[r²SCANh] Na2Nb4O11 in R-3c: high-frequency relative permittivity = 5.20, wavenumber of the lowest optical phonon at the Γ point = -103 cm⁻¹, highest optical phonon frequency for q → 0 including the nonanalytic term = 889 cm⁻¹